Computed values

## HfPtNiZn (space group I-4m2), Ni<sub>Pt</sub><sup>×</sup> defect, 32-atom cell
rVV10 results
density of states within about 0.4 eV of the Fermi level: 0.524 states/eV per atom

## Ca<sub>2</sub>MgAg<sub>3</sub>Al<sub>4</sub> (space group P-4m2), Al<sub>Ca</sub><sup>×</sup> defect, 30-atom cell, from the pure elements
mBEEF results
remark: doubtful: it includes the strain energy of another functional's geometry
defect formation energy: 1.00 eV

## CuIn<sub>2</sub>Bi<sub>2</sub> (space group C2/c), Mg<sub>In</sub> defect, 1 in 12
DFT-PBEsol results
lattice constant a: 6.433 Å
lattice constant b: 12.10 Å
lattice constant c: 6.337 Å
mean distance from the doped site to its 9 nearest neighbours: 3.090 Å
change in volume per atom: -0.276 %

## Cr2Pd4AgAu (space group I4/mmm)
PET-OMat-S (machine-learned potential) results
volume: 15.6 Å³/atom

## HgTe (space group F-43m), Sb substituting for Hg, 12.5% Sb
DFT-PBEsol results
reflectance at 589 nm: 37.73 %
refractive index at 589 nm: 3.207
extinction coefficient at 589 nm: 1.703
refractive index at 193 nm: 1.100
extinction coefficient at 193 nm: 1.931

## ZrNiCu<sub>4</sub> (space group F-43m), vanadium at the zirconium position, 25% V
r2SCAN-L results
density of states within about 0.4 eV of the Fermi level: 0.548 states/eV per atom

## Hg<sub>3</sub>ZnS<sub>4</sub> (space group Cm)
MACE-MPA-0 (machine-learned potential) results
remark: without LO-TO splitting
top optical phonon: 282 cm-1

## YbFe<sub>2</sub>Ge<sub>2</sub> (space group I4/mmm)
DFT-r2SCAN results
largest spin moment on one atom: 2.757 μB

## Ta3W2Mo (space group Pm), neutral W vacancy (8-fold site), 36-atom cell
DFT-r2SCAN results
density of states within about 0.4 eV of the Fermi level: 0.794 states/eV per atom

## CaCoNiGe<sub>2</sub> (space group I-4m2), V<sub>Co</sub><sup>×</sup> defect, 25-atom cell, from the pure elements
PET-OMat-S (machine-learned potential) results
defect formation energy: 0.52 eV

## PtPd6Au2 (space group C2/m)
BEEF-vdW results
density of states within about 0.2 eV of the Fermi level: 1.552 states/eV per atom

## Co<sub>7</sub>Ga<sub>3</sub> (space group C2/m)
optPBE-vdW results
density of states within about 0.2 eV of the Fermi level: 0.998 states/eV per atom
spin polarisation near the Fermi level: -48.68 %
largest spin moment on one atom: 1.586 μB

## (100) InAlPAs surface (space group Pmn2<sub>1</sub>), 6.1 Å film
WC results
electron affinity: 4.72 eV

## BaTiV<sub>2</sub>O<sub>8</sub> (space group P-3m1)
DFT-PBEsol results
energy of formation: -2.80 eV/atom

## In3Se4 (space group R-3m), Sb substituting for In (6-fold site), 1 in 12
DFT-HSE06 results
density of states within about 0.4 eV of the Fermi level: 0.230 states/eV per atom

## Mo<sub>2</sub>W<sub>3</sub>Al (space group Cm)
DFT-HSE06 results
energy of formation: -0.03 eV/atom

## KCuH2 (space group C2/m), (110) surface, 12.5 Å film
PBEsol+D3(BJ) results
theoretical smallest direct gap: 1.798 eV

## Ca<sub>6</sub>Si<sub>2</sub>SO (space group C2/m)
AM05 results
mean electron mass: 0.23 m_e

## (11-20) Zr<sub>4</sub>Sb<sub>2</sub>AsP surface (space group P-3m1), 9.6 Å film
DFT-r2SCAN results
remark: doubtful: it includes the strain energy of another functional's geometry
surface energy: 1.54 J/m2

## SrMgIn2Al (space group I-4m2), Sn substituting for Mg, 1 in 5
DFT-PBEsol results
substitution energy: 0.38 eV

## MgPt<sub>2</sub>Si<sub>2</sub> (space group C2/m)
MACE-MPA-0 (machine-learned potential) results
energy of formation: -0.70 eV/atom

## Ta<sub>8</sub>Cr (space group I4/mmm)
HISS results
theoretical band gap: 0.00 eV

## Y<sub>3</sub>Pt<sub>2</sub>Ni (space group P2<sub>1</sub>/m), Sr<sub>Y</sub> defect (next to 1 Ni and 6 Pt), 1 in 12
r2SCAN+SOC results
remark: doubtful: it includes the strain energy of another functional's geometry
substitution energy: 1.34 eV

## (100) YbCr<sub>2</sub>Si<sub>2</sub> surface (space group I4/mmm), 7.4 Å film
DFT (LDA) results
remark: doubtful; 4f moments left out
net moment: 0.12 μB/atom